Computed values

With r²SCAN, we obtain for CdSbO2I (space group P21/m) (remark: without LO-TO splitting) a highest phonon wavenumber at q = 0 (without LO–TO splitting) of 563 cm^-1.
Calculations on NbPd (space group P4/nmm) with r²SCAN (remark: without LO-TO splitting) yield a highest phonon wavenumber at q = 0 (without LO–TO splitting) of 228 cm^-1.